## PtAl2 (Fm-3m), free-standing 0.76 nm diameter [110] nanowire, 11 atoms per repeat, as Al7Pt4
r²SCAN results
remark: magnetic here, unlike the bulk, perhaps spuriously
average relaxation-induced bond strain with respect to the ideal as-cut geometry: -3.2 %
maximum internuclear distance across the wire: 7.1 Å

## HfN (Fm-3m), free-standing 0.43 nm diameter [110] nanowire, 4 atoms per repeat, as Hf2N2
r²SCAN results
remark: magnetic here, unlike the bulk, perhaps spuriously
average relaxation-induced bond strain with respect to the ideal as-cut geometry: -10.6 %
maximum internuclear distance across the wire: 2.5 Å

## AlCu3 (#59), freestanding [100]-oriented nanowire, 0.76 nm in diameter,, a shorter than b, 16 atoms per repeat, as Al4Cu12
r²SCAN results
average relaxation-induced bond strain with respect to the ideal as-cut geometry: -0.5 %
maximum internuclear distance across the wire: 6.6 Å

## AlNb3 (#223), freestanding [100]-oriented nanowire, 0.42 nm in diameter,, 4-atom AlNb3 repeat unit
r²SCAN results
average relaxation-induced bond strain with respect to the ideal as-cut geometry: -8.3 %
maximum internuclear distance across the wire: 2.3 Å

## Ni2Al3 (P-3m1), free-standing 0.74 nm diameter [10-10] nanowire, 22 atoms per repeat, as Al14Ni8
r²SCAN results
remark: partly reconstructed from the ideal cut; a lower structure may have been missed
average relaxation-induced bond strain with respect to the ideal as-cut geometry: 7.3 %
maximum internuclear distance across the wire: 6.2 Å

## Re (P63/mmc), free-standing 0.48 nm diameter [10-10] nanowire, 6 atoms per repeat
r²SCAN results
remark: magnetic here, unlike the bulk, perhaps spuriously
average relaxation-induced bond strain with respect to the ideal as-cut geometry: -6.7 %
maximum internuclear distance across the wire: 3.0 Å

## OsSi (#221), freestanding [111]-oriented nanowire, 0.56 nm in diameter,, 10-atom Os5Si5 repeat unit
r²SCAN results
remark: partly reconstructed from the ideal cut; magnetic here, unlike the bulk, perhaps spuriously
average relaxation-induced bond strain with respect to the ideal as-cut geometry: 0.0 %
maximum internuclear distance across the wire: 4.6 Å